Simulation summary

## Hf5CoRh4 (P4/mmm)
r2SCAN + SOC results
orbital contribution to the Co magnetic moment with spins oriented along the c axis: 0.073 μB
orbital magnetic moment of cobalt with spins along the a axis: 0.073 μB